Calculated properties

Formula	Functional	Remark	Electronic reaction energy [eV]	Reaction free energy with each gas at 1 bar (200 °C) [eV]	Reaction free energy with each gas at 1 bar (300 °C) [eV]	Reaction free energy with each gas at 1 bar (400 °C) [eV]
reaction Ti(CH3)Cl3(g) + 2 SiH3N(CH3)2(g) → TiSi2(s) + 2 CH3NCH2(g) + 2 H2(g) + CH4(g) + 3 HCl(g)	RPBE//rev-vdW-DF2	this method missed its lab check, putting depositions too far uphill	3.63	0.46	-0.13	-0.72